First-principles data

compound	space group	system	theory	remark	result
substrate-free ZrO<sub>2</sub> film with a thickness of 10 cation layers, cut parallel to the (011) plane of the polar Pca21 crystal	-	polar axis: c, adsorbates: none	r2SCAN+rVV10	this method missed its lab check; it may have no barrier to the lower form; only metastable	relative change in interlayer spacing from the bulk value for cation layers 1 and 2 (layer 1 at the positive face of the polarisation) -1.7 %; relative change in interlayer spacing from the bulk value for cation layers 2 and 3 (layer 1 at the positive face of the polarisation) -1.6 %; relative change in interlayer spacing from the bulk value for cation layers 3 and 4 (layer 1 at the positive face of the polarisation) 0.0 %; relative change in interlayer spacing from the bulk value for cation layers 4 and 5 (layer 1 at the positive face of the polarisation) 2.3 %; relative change in interlayer spacing from the bulk value for cation layers 5 and 6 (layer 1 at the positive face of the polarisation) -0.8 %; relative change in interlayer spacing from the bulk value for cation layers 6 and 7 (layer 1 at the positive face of the polarisation) 4.5 %
zirconium monocarbide (ZrC)	Fm-3m	silicon diffusion by exchange with a vacancy, C-site substitutional–vacancy pair, vacancy also on the C site	DFT-r2SCAN	this method missed its lab check	activation energy for diffusion with a frozen-in vacancy concentration 2.53 eV